{"compound": "ZnMn₂O₄", "space_group": "I4₁/a, no. 88", "method": "r²SCAN", "mass density [g/cm^3]": 5.34, "atomization energy per atom [eV per atom]": 4.73, "experiment": "ZnMn2O4 (hetaerolite, I41/amd): density 5.18 g/cm³"}